Computed values

HSE06 run on wurtzite aluminum nitride, Be_Al-Vac_Al, charge -1, spin 3/2, about Cs symmetry, nucleus: Al with 4 N at 1.87 to 1.91 Å, 3.67 Å from the atom with the most spin, mean of 2 alike (remark: a state with opposed spins is lower; the ground state is unsure) finished: ²⁷Al quadrupolar coupling constant = 4.45 MHz, asymmetry parameter η = 0.84, net spin within the atom's Voronoi cell = 0.000 electrons, N_s↑ − N_s↓ in the atom's PAW sphere = -0.003 electrons, p-orbital spin population in the atom's PAW sphere = -0.005 electrons, N_d↑ − N_d↓ in the atom's PAW sphere = 0.004 electrons